## In6GaPAs6 in Imm2
PBE results
lattice parameter a: 4.311 Å
b lattice parameter: 4.311 Å
lattice constant c: 42.64 Å
theoretical density: 5.193 g/cc
mean nearest-neighbor separation: 2.626 Å
shortest As nearest-neighbour distance: 2.544 Å

## B5NP2As2 in R3m
PET-MAD-S 1.6 (machine-learned potential) results
remark: without LO-TO splitting
highest optical phonon frequency at Γ: 999 cm^-1

## Mn3GaP in Pm-3m
r2SCAN results
remark: not the ground state
computed band gap E_g: 0.00 eV

## Sb4GaVS10 in Cm
PBE results
electron band mass: 1.03 m_e